We ran r²SCAN on a (100)-oriented Sc2MoGa5 surface (space group #107) (d_slab = 6.1 Å) and found that its mean nearest-neighbour distance is 2.602 Å, its slab thickness between the outermost nuclei is 5.392 Å and its shortest interatomic distance is 2.436 Å.
When a (11-20)-oriented RbLiRuF6 surface (space group #149) (d_slab = 7.9 Å) is calculated with r²SCAN, the mean nearest-neighbour distance is 1.945 Å, the slab thickness between the outermost nuclei is 7.388 Å and the shortest interatomic distance is 1.681 Å.
We ran HSE06 on a (11-20)-oriented FrScSe2 surface (space group #194) (d_slab = 8.0 Å) and found that its mean nearest-neighbour distance is 2.853 Å, its slab thickness between the outermost nuclei is 7.578 Å and its shortest interatomic distance is 2.556 Å.
We ran r²SCAN on the (110) surface of ScPtSn (space group F-43m) (4.5 Å film) and found that its mean nearest-neighbour distance is 2.586 Å, its slab thickness between the outermost nuclei is 2.476 Å and its shortest interatomic distance is 2.515 Å.
When the (110) surface of WVO4 (space group I41md) (7.1 Å film) is calculated with r²SCAN, the mean nearest-neighbour distance is 1.879 Å, the slab thickness between the outermost nuclei is 7.277 Å and the shortest interatomic distance is 1.842 Å.
We ran PBEsol on a (111)-oriented MnSb2 surface (space group #205) (d_slab = 7.5 Å) and found that its mean nearest-neighbour distance is 2.698 Å, its slab thickness between the outermost nuclei is 5.813 Å and its shortest interatomic distance is 2.690 Å.
When the (100) surface of Gd2Au2Sn (space group P4/mbm) (3.9 Å film) is calculated with PBEsol, the mean nearest-neighbour distance is 2.960 Å, the slab thickness between the outermost nuclei is 2.641 Å and the shortest interatomic distance is 2.919 Å.
When a (110)-oriented Rb2TeSe2 surface (space group #36) (d_slab = 19.0 Å) is calculated with HSE06, the mean nearest-neighbour distance is 2.937 Å, the slab thickness between the outermost nuclei is 18.79 Å and the shortest interatomic distance is 2.522 Å.